{"formula": "amorphous In-Ga-Zn oxide (In:Ga:Zn = 4:1:1)", "case": "O atom (bonded to 2 In and 2 Zn; 3.15 Å from the defect) at an O vacancy (charge +2; the missing O was bonded to 3 In and 1 Zn; nearest metals In at 2.4 Å, In at 2.4 Å, In at 2.5 Å, Zn at 2.5 Å and Zn at 3.2 Å)", "xc": "HSE06 on r2SCAN geometries", "remark": "such values missed their lab check; a learned potential made the glass; the sign means little, as η is near 1", "quadrupole coupling C_Q of ¹⁷O [MHz]": 3.02}